DFT results

optB88-vdW run on NaLaOS (P4/nmm, #129) finished: bulk modulus = 63 GPa